DFT results

1. InGaZnO4 quenched into the amorphous state at 270 K ps⁻¹, O atom (bonded to 2 In and 1 Zn; 3.26 Å from the defect) at an O vacancy holding one H (charge +1; as H on metal; the missing O was bonded to 1 In and 3 Zn; nearest metals Zn at 1.9 Å, Zn at 1.9 Å, Zn at 2.3 Å, In at 2.4 Å and Ga at 3.6 Å): HSE06 on r2SCAN geometries (remark: such values missed their lab check; a learned potential made the glass) C_Q(¹⁷O) 5.65 MHz